Computed values

[BEEF-vdW on rescaled rev-vdW-DF2 geometries] Al_Ta in ε-TaN(10-11) (N termination, site depth 0.9 Å) (remark: the same calculation in rev-vdW-DF2 missed its lab check on pure metals): Al-for-Ta substitution energy vs. solid aluminum and tantalum = 0.75 eV, segregation energy relative to the equivalent site 3.3 Å below the surface (negative if this site is favored) = -0.83 eV